r²SCAN predicts that HfZr2Pd4Ge2Si2 [Immm, orthorhombic] has an atomic volume of 16 Å³/atom.
PBEsol gives RuNi2Cu3 [Pm, monoclinic] an atomic volume of 11 Å³/atom.
r2SCAN+rVV10 gives GeSSe [P63mc] an atomic volume of 21 Å³/atom.
HSE06 gives UCr2 [Fd-3m] an atomic volume of 14 Å³/atom.
MS1 predicts that Zr4Si2CN [P-3m1, trigonal] has an atomic volume of 16 Å³/atom.
rev-vdW-DF2 gives Ge6TiTe8 [R-3, rhombohedral] an atomic volume of 30 Å³/atom.
MACE-MPA-0+D3(BJ) (machine-learned potential) gives SrCu2GeO4 [P3_221, trigonal] an atomic volume of 13 Å³/atom.
r²SCAN gives Zn4Si3GeO12 [P-1, triclinic] an atomic volume of 9 Å³/atom.